When Ge–As–Te glass (36 at.% Ge, 34 at.% As and 30 at.% Te) is calculated with r²SCAN with HSE06's shift (remark: a learned potential made the glass), the RI at 1550 nm is 4.532. When Ag–Ge–Si–Se glass (5 at.% Ag, 15 at.% Ge, 24 at.% Si and 56 at.% Se) is calculated with r²SCAN with HSE06's shift (remark: a learned potential made the glass), the RI at 1550 nm is 2.674. We ran r²SCAN with HSE06's shift on Si–As–Se glass (48 at.% Si, 20 at.% As and 32 at.% Se) (remark: a learned potential made the glass) and found that its RI at 1550 nm is 2.768. When Ge–Si–Se–S glass (5 at.% Ge, 43 at.% Si, 45 at.% Se and 7 at.% S) is calculated with r²SCAN with HSE06's shift (remark: a learned potential made the glass), the RI at 1550 nm is 2.521. We ran r²SCAN with HSE06's shift on As–Sb–Te–Se glass (43 at.% As, 10 at.% Sb, 30 at.% Te and 17 at.% Se) (remark: a learned potential made the glass) and found that its RI at 1550 nm is 4.332. When amorphous Ge35As30S35 is calculated with r²SCAN with HSE06's shift (remark: a learned potential made the glass), the RI at 1550 nm is 3.366. When Ge–Te–Se glass (46 at.% Ge, 16 at.% Te and 38 at.% Se) is calculated with r²SCAN with HSE06's shift (remark: a learned potential made the glass), the RI at 1550 nm is 3.887. We ran r²SCAN with HSE06's shift on Ge–Si–Te–Se glass (20 at.% Ge, 14 at.% Si, 24 at.% Te and 42 at.% Se) (remark: a learned potential made the glass) and found that its RI at 1550 nm is 2.889.